Computed values

Crystal; System; Functional; Remark; Result
a-InGaO (In:Ga = 1:1); "O vacancy holding one H (charge 0; with one electron trapped on metals)"; r²SCAN; "not checked against measurements; a learned potential made the glass; such forms are almost never the stable ones; some sites may ionize in a larger cell"; "σ of the entire EPR pattern (In, Ga and H hfs), avg. of 5 sites 496.9 mT; minimum standard deviation of the full EPR spectrum due to In, Ga and H hyperfine coupling among 5 sites 98.9 mT; total In, Ga and H hyperfine broadening of the ESR signal (1σ), highest of 5 sites 784.6 mT; 1σ spread over 5 sites in the rms width of the full EPR spectrum due to In, Ga and H hyperfine splittings 286.1 mT"
a-InGaO (In:Ga = 1:2); "interstitial H (charge 0; as H on metal; nearest metals Ga at 2.1 Å, Ga at 2.5 Å, In at 2.5 Å, Ga at 2.6 Å and Ga at 3.1 Å)"; LAK on r2SCAN geometries; "not checked against measurements; a learned potential made the glass; this form is never the stable one in HSE06"; "standard deviation of the full EPR spectrum due to In, Ga and H hyperfine splittings 25.5 mT; square root of the second central moment of the full EPR spectrum due to In, Ga and H hyperfine interactions without the nucleus contributing most 12.0 mT; spin participation ratio (as a fraction of a cell of about 180 atoms) 0.021"
amorphous In-Ga-Zn oxide (In:Ga:Zn = 1:3:6); "O vacancy holding one H (charge 0; as H on metal; the missing O was bonded to 1 In and 2 Zn; nearest metals Zn at 1.8 Å, In at 2.2 Å, Zn at 2.5 Å, Zn at 2.8 Å and Zn at 3.0 Å)"; r²SCAN; "not checked against measurements; a learned potential made the glass; it may ionize in a larger cell; this form is never the stable one in HSE06"; "standard deviation of the full EPR spectrum due to In, Ga and H hyperfine splittings 21.2 mT; square root of the second central moment of the full EPR spectrum due to In, Ga and H hyperfine interactions without the nucleus contributing most 16.3 mT; spin participation ratio (as a fraction of a cell of about 150 atoms) 0.073"
amorphous In-Zn oxide (In:Zn = 1:5); "interstitial H (charge 0; with a neutral H atom or a hole on O)"; HSE06 on r2SCAN geometries; "not checked against measurements; a learned potential made the glass; such forms are almost never the stable ones; some sites aren't minima in HSE06; some sites ionize in HSE06"; "σ of the entire EPR pattern (In, Ga and H hfs), avg. of 10 sites 15.4 mT; minimum standard deviation of the full EPR spectrum due to In, Ga and H hyperfine coupling among 10 sites 10.9 mT; total In, Ga and H hyperfine broadening of the ESR signal (1σ), highest of 10 sites 27.9 mT; 1σ spread over 10 sites in the rms width of the full EPR spectrum due to In, Ga and H hyperfine splittings 5.1 mT"
a-InGaZnO4 (cooling rate 3 K/ps); "O vacancy holding one H (charge 0; with one electron trapped on metals)"; LAK on r2SCAN geometries; "not checked against measurements; a learned potential made the glass; such forms are almost never the stable ones; most sites may ionize in a larger cell"; "σ of the entire EPR pattern (In, Ga and H hfs), avg. of 6 sites 259.8 mT; minimum standard deviation of the full EPR spectrum due to In, Ga and H hyperfine coupling among 6 sites 68.0 mT; total In, Ga and H hyperfine broadening of the ESR signal (1σ), highest of 6 sites 797.1 mT; 1σ spread over 6 sites in the rms width of the full EPR spectrum due to In, Ga and H hyperfine splittings 268.4 mT"
a-GaZnO (Ga:Zn = 5:1); "O vacancy (charge +1; the missing O was bonded to 3 Ga; nearest metals Ga at 1.5 Å, Ga at 1.9 Å, Ga at 2.2 Å, Ga at 3.2 Å and Ga at 3.6 Å)"; r²SCAN; "not checked against measurements; a learned potential made the glass; this form is never the stable one in HSE06"; "standard deviation of the full EPR spectrum due to In, Ga and H hyperfine splittings 70.4 mT; square root of the second central moment of the full EPR spectrum due to In, Ga and H hyperfine interactions without the nucleus contributing most 37.5 mT; spin participation ratio (as a fraction of a cell of about 170 atoms) 0.046"
In-Ga-Zn oxide (amorphous, 2:1:1 metal atomic ratio); "O vacancy (charge +1; the missing O was bonded to 2 In and 2 Zn; nearest metals Zn at 1.8 Å, Zn at 1.9 Å, In at 2.0 Å, In at 2.4 Å and Ga at 3.7 Å)"; LAK on r2SCAN geometries; "not checked against measurements; a learned potential made the glass; it may ionize in a larger cell; this form is never the stable one in HSE06"; "standard deviation of the full EPR spectrum due to In, Ga and H hyperfine splittings 190.6 mT; square root of the second central moment of the full EPR spectrum due to In, Ga and H hyperfine interactions without the nucleus contributing most 38.9 mT; spin participation ratio (as a fraction of a cell of about 170 atoms) 0.086"
In-Ga-Zn oxide (amorphous, 5:1:3 metal atomic ratio); "O vacancy (charge +1; the missing O was bonded to 4 In; nearest metals In at 1.9 Å, In at 2.1 Å, In at 2.1 Å, In at 2.5 Å and Zn at 3.2 Å)"; LAK on r2SCAN geometries; "not checked against measurements; a learned potential made the glass; the structure isn't a minimum in HSE06; it may ionize in a larger cell; this form is never the stable one in HSE06"; "standard deviation of the full EPR spectrum due to In, Ga and H hyperfine splittings 131.8 mT; square root of the second central moment of the full EPR spectrum due to In, Ga and H hyperfine interactions without the nucleus contributing most 95.8 mT; spin participation ratio (as a fraction of a cell of about 170 atoms) 0.104"
amorphous In-Zn oxide (In:Zn = 1:2); "interstitial H (charge 0; as H on metal; nearest metals Zn at 1.7 Å, In at 2.1 Å, In at 2.5 Å, Zn at 2.9 Å and Zn at 3.0 Å)"; LAK on r2SCAN geometries; "not checked against measurements; a learned potential made the glass; the structure isn't a minimum in HSE06; this form is never the stable one in HSE06"; "standard deviation of the full EPR spectrum due to In, Ga and H hyperfine splittings 19.1 mT; square root of the second central moment of the full EPR spectrum due to In, Ga and H hyperfine interactions without the nucleus contributing most 14.1 mT; spin participation ratio (as a fraction of a cell of about 160 atoms) 0.058"
a-InZnO (In:Zn = 2:1); "O vacancy (charge +1; the missing O was bonded to 2 In and 1 Zn; nearest metals Zn at 2.0 Å, In at 2.0 Å, In at 2.0 Å, In at 3.6 Å and Zn at 3.6 Å)"; r²SCAN; "not checked against measurements; a learned potential made the glass; the structure isn't a minimum in HSE06; it may ionize in a larger cell; this form is never the stable one in HSE06"; "standard deviation of the full EPR spectrum due to In, Ga and H hyperfine splittings 414.7 mT; square root of the second central moment of the full EPR spectrum due to In, Ga and H hyperfine interactions without the nucleus contributing most 23.4 mT; spin participation ratio (as a fraction of a cell of about 170 atoms) 0.041"
a-InGaO (In:Ga = 1:5); "O vacancy (charge +1; the missing O was bonded to 1 In and 2 Ga; nearest metals Ga at 2.1 Å, In at 2.1 Å, Ga at 2.6 Å, Ga at 2.9 Å and Ga at 3.4 Å)"; LAK on r2SCAN geometries; "not checked against measurements; a learned potential made the glass; it may ionize in a larger cell; this form is never the stable one in HSE06"; "standard deviation of the full EPR spectrum due to In, Ga and H hyperfine splittings 280.3 mT; square root of the second central moment of the full EPR spectrum due to In, Ga and H hyperfine interactions without the nucleus contributing most 31.1 mT; spin participation ratio (as a fraction of a cell of about 180 atoms) 0.072"
a-GaZnO (Ga:Zn = 1:1); "O vacancy holding one H (charge 0; as H on metal; the missing O was bonded to 2 Ga and 2 Zn; nearest metals Ga at 1.6 Å, Ga at 1.7 Å, Zn at 2.1 Å, Zn at 2.4 Å and Zn at 2.9 Å)"; HSE06 on r2SCAN geometries; "not checked against measurements; a learned potential made the glass; this form is never the stable one in HSE06"; "standard deviation of the full EPR spectrum due to In, Ga and H hyperfine splittings 33.2 mT; square root of the second central moment of the full EPR spectrum due to In, Ga and H hyperfine interactions without the nucleus contributing most 5.0 mT; spin participation ratio (as a fraction of a cell of about 160 atoms) 0.061"
In-Ga-Zn oxide (amorphous, 1:3:2 metal atomic ratio); "O vacancy (charge +1; the missing O was bonded to 2 Ga and 1 Zn; nearest metals Ga at 1.7 Å, Ga at 1.8 Å, Zn at 2.0 Å, Ga at 2.7 Å and Zn at 3.4 Å)"; r²SCAN; "not checked against measurements; a learned potential made the glass; this form is never the stable one in HSE06"; "standard deviation of the full EPR spectrum due to In, Ga and H hyperfine splittings 65.7 mT; square root of the second central moment of the full EPR spectrum due to In, Ga and H hyperfine interactions without the nucleus contributing most 9.0 mT; spin participation ratio (as a fraction of a cell of about 170 atoms) 0.047"
In-Ga-Zn oxide (amorphous, 4:1:1 metal atomic ratio); "interstitial H (charge 0; with a neutral H atom or a hole on O)"; HSE06 on r2SCAN geometries; "not checked against measurements; a learned potential made the glass; such forms are almost never the stable ones; most sites ionize in HSE06"; "σ of the entire EPR pattern (In, Ga and H hfs), avg. of 5 sites 28.2 mT; minimum standard deviation of the full EPR spectrum due to In, Ga and H hyperfine coupling among 5 sites 17.4 mT; total In, Ga and H hyperfine broadening of the ESR signal (1σ), highest of 5 sites 44.5 mT; 1σ spread over 5 sites in the rms width of the full EPR spectrum due to In, Ga and H hyperfine splittings 12.0 mT"
amorphous-phase Ga2O3; "O vacancy (charge +1; the missing O was bonded to 3 Ga; nearest metals Ga at 1.7 Å, Ga at 2.0 Å, Ga at 2.8 Å, Ga at 3.1 Å and Ga at 3.4 Å)"; HSE06 on r2SCAN geometries; "not checked against measurements; a learned potential made the glass; it may ionize in a larger cell; this form is never the stable one in HSE06"; "standard deviation of the full EPR spectrum due to In, Ga and H hyperfine splittings 87.8 mT; square root of the second central moment of the full EPR spectrum due to In, Ga and H hyperfine interactions without the nucleus contributing most 50.6 mT; spin participation ratio (as a fraction of a cell of about 180 atoms) 0.043"
a-InZnO (In:Zn = 1:1); "interstitial H (charge 0; as H on metal; nearest metals Zn at 1.7 Å, In at 2.2 Å, Zn at 2.3 Å, In at 2.6 Å and Zn at 2.9 Å)"; r²SCAN; "not checked against measurements; a learned potential made the glass; the structure isn't a minimum in HSE06; this form is never the stable one in HSE06"; "standard deviation of the full EPR spectrum due to In, Ga and H hyperfine splittings 22.5 mT; square root of the second central moment of the full EPR spectrum due to In, Ga and H hyperfine interactions without the nucleus contributing most 15.6 mT; spin participation ratio (as a fraction of a cell of about 160 atoms) 0.054"
amorphous In-Ga-Zn oxide (In:Ga:Zn = 4:2:3); "O vacancy (charge +1; the missing O was bonded to 4 In; nearest metals In at 2.2 Å, In at 2.3 Å, In at 2.4 Å, In at 2.5 Å and In at 3.2 Å)"; HSE06 on r2SCAN geometries; "not checked against measurements; a learned potential made the glass; it may ionize in a larger cell; this form is never the stable one in HSE06"; "standard deviation of the full EPR spectrum due to In, Ga and H hyperfine splittings 173.4 mT; square root of the second central moment of the full EPR spectrum due to In, Ga and H hyperfine interactions without the nucleus contributing most 96.6 mT; spin participation ratio (as a fraction of a cell of about 170 atoms) 0.142"
In-Ga-Zn oxide (amorphous, 1:1:2 metal atomic ratio); "O vacancy (charge +1; the missing O was bonded to 2 In and 2 Zn; nearest metals In at 2.0 Å, Zn at 2.0 Å, In at 2.5 Å, Zn at 2.6 Å and Zn at 3.5 Å)"; LAK on r2SCAN geometries; "not checked against measurements; a learned potential made the glass; this form is never the stable one in HSE06"; "standard deviation of the full EPR spectrum due to In, Ga and H hyperfine splittings 492.6 mT; square root of the second central moment of the full EPR spectrum due to In, Ga and H hyperfine interactions without the nucleus contributing most 6.3 mT; spin participation ratio (as a fraction of a cell of about 160 atoms) 0.034"
In-Ga-Zn oxide (amorphous, 3:2:1 metal atomic ratio); "O vacancy (charge +1; the missing O was bonded to 1 In and 2 Ga; nearest metals In at 2.1 Å, Ga at 2.2 Å, Ga at 2.4 Å, Ga at 3.2 Å and In at 3.8 Å)"; r²SCAN; "not checked against measurements; a learned potential made the glass; this form is never the stable one in HSE06"; "standard deviation of the full EPR spectrum due to In, Ga and H hyperfine splittings 126.4 mT; square root of the second central moment of the full EPR spectrum due to In, Ga and H hyperfine interactions without the nucleus contributing most 15.2 mT; spin participation ratio (as a fraction of a cell of about 170 atoms) 0.023"
In-Ga-Zn oxide (amorphous, 2:1:2 metal atomic ratio); "O vacancy (charge +1; the missing O was bonded to 1 In and 3 Zn; nearest metals Zn at 1.5 Å, Zn at 2.1 Å, In at 2.5 Å, Zn at 3.5 Å and Ga at 3.6 Å)"; HSE06 on r2SCAN geometries; "not checked against measurements; a learned potential made the glass; it may ionize in a larger cell; this form is never the stable one in HSE06"; "standard deviation of the full EPR spectrum due to In, Ga and H hyperfine splittings 41.6 mT; square root of the second central moment of the full EPR spectrum due to In, Ga and H hyperfine interactions without the nucleus contributing most 16.5 mT; spin participation ratio (as a fraction of a cell of about 160 atoms) 0.054"
In-Ga-Zn oxide (amorphous, 1:2:1 metal atomic ratio); "O vacancy holding one H (charge 0; as H on metal; the missing O was bonded to 1 In and 2 Ga; nearest metals Ga at 1.9 Å, In at 2.1 Å, Ga at 2.6 Å, Zn at 2.7 Å and In at 3.3 Å)"; HSE06 on r2SCAN geometries; "not checked against measurements; a learned potential made the glass; this form is never the stable one in HSE06"; "standard deviation of the full EPR spectrum due to In, Ga and H hyperfine splittings 238.7 mT; square root of the second central moment of the full EPR spectrum due to In, Ga and H hyperfine interactions without the nucleus contributing most 24.6 mT; spin participation ratio (as a fraction of a cell of about 170 atoms) 0.038"
In-Ga-Zn oxide (amorphous, 1:4:1 metal atomic ratio); "O vacancy holding one H (charge 0; as H on metal; the missing O was bonded to 2 Ga; nearest metals Ga at 1.8 Å, Ga at 2.5 Å, Zn at 2.7 Å, Ga at 2.8 Å and Zn at 3.0 Å)"; HSE06 on r2SCAN geometries; "not checked against measurements; a learned potential made the glass; this form is never the stable one in HSE06"; "standard deviation of the full EPR spectrum due to In, Ga and H hyperfine splittings 115.2 mT; square root of the second central moment of the full EPR spectrum due to In, Ga and H hyperfine interactions without the nucleus contributing most 25.4 mT; spin participation ratio (as a fraction of a cell of about 170 atoms) 0.034"
a-InGaO (In:Ga = 3:1); "O vacancy (charge +1; the missing O was bonded to 3 In and 1 Ga; nearest metals Ga at 1.7 Å, In at 1.9 Å, In at 2.4 Å, In at 3.2 Å and Ga at 3.4 Å)"; r²SCAN; "not checked against measurements; a learned potential made the glass; it may ionize in a larger cell; this form is never the stable one in HSE06"; "standard deviation of the full EPR spectrum due to In, Ga and H hyperfine splittings 290.3 mT; square root of the second central moment of the full EPR spectrum due to In, Ga and H hyperfine interactions without the nucleus contributing most 47.8 mT; spin participation ratio (as a fraction of a cell of about 180 atoms) 0.061"
a-GaZnO (Ga:Zn = 1:5); "O vacancy holding one H (charge 0; with one electron trapped on metals)"; LAK on r2SCAN geometries; "not checked against measurements; a learned potential made the glass; such forms are almost never the stable ones; some sites may ionize in a larger cell; some sites aren't minima in HSE06"; "σ of the entire EPR pattern (In, Ga and H hfs), avg. of 11 sites 37.2 mT; minimum standard deviation of the full EPR spectrum due to In, Ga and H hyperfine coupling among 11 sites 1.2 mT; total In, Ga and H hyperfine broadening of the ESR signal (1σ), highest of 11 sites 90.0 mT; 1σ spread over 11 sites in the rms width of the full EPR spectrum due to In, Ga and H hyperfine splittings 34.7 mT"
a-InGaO (In:Ga = 2:1); "O vacancy (charge +1; the missing O was bonded to 1 In and 2 Ga; nearest metals Ga at 2.0 Å, In at 2.1 Å, Ga at 2.6 Å, Ga at 2.9 Å and In at 3.6 Å)"; r²SCAN; "not checked against measurements; a learned potential made the glass; the structure isn't a minimum in HSE06; it may ionize in a larger cell; this form is never the stable one in HSE06"; "standard deviation of the full EPR spectrum due to In, Ga and H hyperfine splittings 233.3 mT; square root of the second central moment of the full EPR spectrum due to In, Ga and H hyperfine interactions without the nucleus contributing most 71.8 mT; spin participation ratio (as a fraction of a cell of about 180 atoms) 0.100"
In-Ga-Zn oxide (amorphous, 2:3:1 metal atomic ratio); "O vacancy holding one H (charge 0; as H on metal; the missing O was bonded to 1 In, 1 Ga and 1 Zn; nearest metals In at 1.9 Å, Zn at 2.1 Å, Ga at 2.3 Å, In at 3.3 Å and In at 3.4 Å)"; LAK on r2SCAN geometries; "not checked against measurements; a learned potential made the glass; it may ionize in a larger cell; this form is never the stable one in HSE06"; "standard deviation of the full EPR spectrum due to In, Ga and H hyperfine splittings 149.6 mT; square root of the second central moment of the full EPR spectrum due to In, Ga and H hyperfine interactions without the nucleus contributing most 40.6 mT; spin participation ratio (as a fraction of a cell of about 170 atoms) 0.024"
a-InZnO (In:Zn = 1:3); "O vacancy (charge +1; the missing O was bonded to 1 In and 3 Zn; nearest metals In at 1.9 Å, Zn at 2.2 Å, Zn at 2.5 Å, Zn at 2.5 Å and In at 3.3 Å)"; HSE06 on r2SCAN geometries; "not checked against measurements; a learned potential made the glass; it may ionize in a larger cell; this form is never the stable one in HSE06"; "standard deviation of the full EPR spectrum due to In, Ga and H hyperfine splittings 349.6 mT; square root of the second central moment of the full EPR spectrum due to In, Ga and H hyperfine interactions without the nucleus contributing most 41.4 mT; spin participation ratio (as a fraction of a cell of about 150 atoms) 0.055"
In-Ga-Zn oxide (amorphous, 1:1:4 metal atomic ratio); O vacancy (charge +1); HSE06 on r2SCAN geometries; "not checked against measurements; a learned potential made the glass; such forms are almost never the stable ones; some sites may ionize in a larger cell"; "σ of the entire EPR pattern (In, Ga and H hfs), avg. of 21 sites 79.6 mT; minimum standard deviation of the full EPR spectrum due to In, Ga and H hyperfine coupling among 21 sites 3.5 mT; total In, Ga and H hyperfine broadening of the ESR signal (1σ), highest of 21 sites 461.4 mT; 1σ spread over 21 sites in the rms width of the full EPR spectrum due to In, Ga and H hyperfine splittings 106.0 mT"
a-GaZnO (Ga:Zn = 1:2); "interstitial H (charge 0; as H on metal; nearest metals Zn at 1.7 Å, Zn at 1.9 Å, Ga at 2.9 Å, Zn at 3.6 Å and Ga at 3.7 Å)"; HSE06 on r2SCAN geometries; "not checked against measurements; a learned potential made the glass; the structure isn't a minimum in HSE06; this form is never the stable one in HSE06"; "standard deviation of the full EPR spectrum due to In, Ga and H hyperfine splittings 14.3 mT; square root of the second central moment of the full EPR spectrum due to In, Ga and H hyperfine interactions without the nucleus contributing most 0.7 mT; spin participation ratio (as a fraction of a cell of about 160 atoms) 0.045"
amorphous-phase In2O3; "O vacancy (charge +1; the missing O was bonded to 3 In; nearest metals In at 1.9 Å, In at 2.0 Å, In at 2.9 Å, In at 3.6 Å and In at 3.7 Å)"; HSE06 on r2SCAN geometries; "not checked against measurements; a learned potential made the glass; it may ionize in a larger cell; this form is never the stable one in HSE06"; "standard deviation of the full EPR spectrum due to In, Ga and H hyperfine splittings 292.8 mT; square root of the second central moment of the full EPR spectrum due to In, Ga and H hyperfine interactions without the nucleus contributing most 151.8 mT; spin participation ratio (as a fraction of a cell of about 180 atoms) 0.053"
In-Ga-Zn oxide (amorphous, 5:1:6 metal atomic ratio); "O vacancy (charge +1; the missing O was bonded to 2 In and 2 Zn; nearest metals In at 1.7 Å, In at 2.1 Å, Zn at 2.4 Å, Zn at 2.7 Å and Zn at 2.9 Å)"; r²SCAN; "not checked against measurements; a learned potential made the glass; it may ionize in a larger cell; this form is never the stable one in HSE06"; "standard deviation of the full EPR spectrum due to In, Ga and H hyperfine splittings 330.0 mT; square root of the second central moment of the full EPR spectrum due to In, Ga and H hyperfine interactions without the nucleus contributing most 76.4 mT; spin participation ratio (as a fraction of a cell of about 160 atoms) 0.060"
amorphous In-Ga-Zn oxide (In:Ga:Zn = 2:1:3); "O vacancy (charge +1; the missing O was bonded to 1 Ga and 3 Zn; nearest metals Ga at 1.8 Å, Zn at 1.9 Å, Zn at 2.4 Å, Zn at 2.4 Å and Zn at 3.3 Å)"; r²SCAN; "not checked against measurements; a learned potential made the glass; it may ionize in a larger cell; this form is never the stable one in HSE06"; "standard deviation of the full EPR spectrum due to In, Ga and H hyperfine splittings 38.9 mT; square root of the second central moment of the full EPR spectrum due to In, Ga and H hyperfine interactions without the nucleus contributing most 15.3 mT; spin participation ratio (as a fraction of a cell of about 160 atoms) 0.067"